DFT results

Experimentally, ZnSnAs2 (I-42d) has a formation enthalpy of -0.152 eV/atom. chalcopyrite ZnSnAs2 was studied in MACE-MPA-0 (machine-learned potential), where its E_form equals -0.20 eV per atom.